DFT results

compound & space group & theory & remark & excess enthalpy over a mechanical mixture of Pm Hg4Se2STe and Pm Zn4Se2STe [meV/atom] \\
\hline
HgZn3Se2STe & No. 6 & r²SCAN+D4 & doubtful: it includes the strain energy of another functional's geometry & 22.39 \\